DFT results

Ti2Mo3N6 [P63/mcm], dilute O solute by DFT (r2SCAN) -> ΔH_sol(O on N site) -2.17 eV, ΔH_sol(O on N site) at saturation 1.33 eV, O_N defect relaxation volume ΔV_rel 1.2 Å3
NiGa₂Se₄ [P3̄m1] by r2SCAN+rVV10 -> bulk modulus B 40 GPa